First-principles data

Formula & System & Functional & Calculated E$_{gap}$ [eV] \\
\hline
B11 TiCu & +1.5% shear strain between [100] and [001] & HISS & 0.00 \\